Task: estimate the r2SCAN+rVV10 result for NbTe5 [No. 63].
Answer: density of states within about 0.4 eV of the Fermi energy 0.432 states/eV per atom

Task: estimate the HSE06 result for rubidium substituting for potassium (site 1 of 2) in SnBaK₂I₆ [R3] (1 in 6).
Answer: calculated maximum gap around the Fermi energy 3.619 eV and calculated energy gap between occupied and unoccupied states 3.619 eV

Task: estimate the PBEsol result for Mn2TiCrTe6 [No. 146].
Answer: density of states within about 0.4 eV of the Fermi energy 0.670 states/eV per atom, DOS spin polarization near EF 3.06 % and highest spin moment of any atom 3.365 μB

Q: What does r2SCAN-L give for an Ir-for-Ru substitution (IrRu) in RuO2 (ruthenium dioxide) [No. 205] (site fraction 1/8) (remark: doubtful: it includes the strain energy of another functional's geometry)?
A: The energy of substitution is 0.76 eV.